GePtS₂Se₂ (space group P2/m), on the lattice of HfPtS2Se2 by HSEsol => computed band-gap energy 1.0 eV
Fe4Co3Ni (space group Cmmm), +0.75% uniaxial strain along [010] by GGA-PBE => DOS within ~0.2 eV of EF 1.031 states/eV per atom, spin polarization near the Fermi level -70.69 %, largest local magnetic moment (spin contribution) 2.762 μB, strain energy 0.164 meV atom⁻¹, tension-positive uniaxial stress 0.581 GPa
ScGaSb2 (space group R-3m) by PET-MAD-S 1.6 (machine-learned potential) (remark: without LO-TO splitting) => maximum zone-center phonon frequency (no LO-TO splitting) 205 cm^-1
ScPb2TaO6 (space group Amm2) by TPSS => effective mass of electrons 0.78 m_e
LaBi₂O₄Cl (space group P4/mmm) by r2SCAN meta-GGA => effective mass of electrons 0.30 m_e
Sr2FeCuO6 (space group Fm-3m), +2.4% uniaxial strain along [111], other dimensions held by GGA-PBEsol => average distance from each atom to its closest neighbor 2.042 Å, shortest Sr–neighbor distance in the first coordination shell 2.692 Å, d_max from Sr to its first coordination shell 2.745 Å
Li₂NbVF₆ (space group R3), +2.25% shear strain between [0001] and [11-20] by DFT-LDA (remark: doubtful) => hole conductivity effective mass (directional harmonic mean) 2.804 m_e, strain energy 0.726 meV atom⁻¹, τ_shear 1.036 GPa
MgBa₆Sc (space group P6̄m2) by GGA-PBE => cell volume per atom 50 Å³ per atom